DFT (r2SCAN) predicts that Sr2OCN2 (R-3m, rhombohedral) has an effective mass of electrons of 0.81 m_e. DFT (r2SCAN) gives Pt2Ge (Pnma) a mean imaginary dielectric constant ε₂ due to interband transitions at wavelengths of 800 to 2500 nm of 19. DFT (r2SCAN) predicts that Na2Li3AuO4 (C2/m) has an effective mass of electrons of 1.40 m_e. DFT (r2SCAN) gives Fe5Ga2Al (I4/mmm) a number of 3d electrons per iron atom in filled states of 6.8, a barycentre of the filled part of the Fe 3d band referenced to the Fermi energy of -2.70 eV, a number of 4s electrons per gallium atom in filled states of 1.2, a barycentre of the filled part of the Ga 4s band referenced to the Fermi energy of -7.68 eV, a number of 4p electrons per gallium atom in filled states of 2.6 and a barycentre of the filled part of the Ga 4p band referenced to the Fermi energy of -4.22 eV.